First-principles data

With PBEsol+D3(BJ), we obtain for an isolated sheet of InS (parallel bilayer, S-on-S stacking) a CBM depth below vacuum of 4.65 eV. Calculations on an isolated sheet of BiSbSTe2 (parallel bilayer, Te-on-Te stacking) with PBE+D3 (remark: doubtful) yield a CBM depth below vacuum of 4.29 eV. With HSE06, we obtain for a sheet of SnS2 (two layers, turned 180°, S over a deeper S) a CBM depth below vacuum of 5.04 eV. With HSE06@PBE, we obtain for an isolated sheet of WS2 (bilayer, 180° twist, S above a hollow site) a CBM depth below vacuum of 3.51 eV. With PBEsol+D3(BJ), we obtain for an isolated sheet of LaLuGeI2 (parallel bilayer, I-on-Lu stacking) (remark: doubtful) a CBM depth below vacuum of 4.38 eV. Calculations on a sheet of MoSSe (two layers, turned 180°, S over Se) with PBE+D3(BJ) (remark: doubtful) yield a CBM depth below vacuum of 3.58 eV. Calculations on a sheet of Bi2Se2Te (two layers, parallel, Se over Bi) with HSE06@PBE yield a CBM depth below vacuum of 4.49 eV. With HSE06, we obtain for an isolated sheet of HgGeSe2 (double layer, interlayer rotation 180°, Se–Se eclipsed across the interface) (remark: doubtful: the smearing may have much effect on the result) a CBM depth below vacuum of 5.73 eV. With LDA, we obtain for an isolated sheet of Si3H a CBM depth below vacuum of 3.95 eV. With PBE, we obtain for a sheet of ZrSSe (two layers, parallel, Se over Se) a CBM depth below vacuum of 5.30 eV. Calculations on an isolated sheet of MoS2 (bilayer, 180° twist, S above a hollow site) with HSE06 yield a CBM depth below vacuum of 3.97 eV. Calculations on an isolated sheet of HfSTe (parallel bilayer, S-on-Hf stacking) with PBE+D3(BJ) yield a CBM depth below vacuum of 5.20 eV. With PBE+D3(BJ), we obtain for an isolated sheet of HfSe2 (parallel bilayer, Se-on-Se stacking) a CBM depth below vacuum of 5.05 eV. Calculations on a sheet of WSTe (two layers, turned 180°, S over W) with optB86b-vdW (remark: doubtful) yield a CBM depth below vacuum of 3.25 eV. With rev-vdW-DF2, we obtain for an isolated sheet of PbSe (remark: doubtful) a CBM depth below vacuum of 4.63 eV. Calculations on a sheet of SnBiSbTe4 (two layers, turned 180°, Te over Te) with LDA (remark: doubtful) yield a CBM depth below vacuum of 4.54 eV. Calculations on an isolated sheet of PbSb2Te4 with rev-vdW-DF2 yield a CBM depth below vacuum of 4.50 eV. Calculations on an isolated sheet of WTe2 (2L, θ = 0°, Te-over-hollow registry) with rev-vdW-DF2 (remark: doubtful) yield a CBM depth below vacuum of 3.81 eV. With r2SCAN+D3(BJ), we obtain for a sheet of GaS (two layers, parallel, S over S) a CBM depth below vacuum of 3.82 eV. Calculations on an isolated sheet of ordered AlTe0.5Se0.5 (bilayer, 180° twist, Se on top of Te) with LDA (remark: doubtful) yield a CBM depth below vacuum of 3.67 eV. Calculations on an isolated sheet of GaSe (double layer, interlayer rotation 180°, Se–Se eclipsed across the interface) with LDA yield a CBM depth below vacuum of 4.34 eV. Calculations on an isolated sheet of Bi2S3 (parallel bilayer, S-on-S stacking) with HSE06+D3(BJ) yield a CBM depth below vacuum of 5.12 eV. With LDA, we obtain for an isolated sheet of MoTe2 a CBM depth below vacuum of 3.88 eV. With r2SCAN+D3(BJ), we obtain for an isolated sheet of Sb2SSeTe (parallel bilayer, Te-on-Se stacking) (remark: doubtful) a CBM depth below vacuum of 5.47 eV. With RPBE, we obtain for an isolated sheet of Zn2PBr (parallel bilayer, Br-on-Br stacking) (remark: doubtful) a CBM depth below vacuum of 4.00 eV. Calculations on an isolated sheet of SnSb2Te4 (parallel bilayer, Te-on-Sb stacking) with HSE06@PBE yield a CBM depth below vacuum of 4.10 eV. With PBE+D3(BJ), we obtain for an isolated sheet of SiSSe (parallel bilayer, Se-on-Se stacking) (remark: doubtful) a CBM depth below vacuum of 5.43 eV. With PBE+D3, we obtain for an isolated sheet of BeSiCS (remark: doubtful) a CBM depth below vacuum of 4.46 eV. With optB88-vdW, we obtain for a sheet of InGaO2 (two layers, parallel, O over O) (remark: doubtful: the smearing may have much effect on the result) a CBM depth below vacuum of 7.41 eV. With HSE06, we obtain for a sheet of CdCl2 (two layers, parallel, Cl over Cl) a CBM depth below vacuum of 3.71 eV. With HSE06, we obtain for an isolated sheet of Bi2SeTe2 (bilayer, 180° twist, Te on top of Bi) (remark: doubtful) a CBM depth below vacuum of 4.48 eV. With PBEsol+D3(BJ)+SOC, we obtain for an isolated sheet of SnSSe (parallel bilayer, Se-on-Se stacking) (remark: doubtful) a CBM depth below vacuum of 5.58 eV.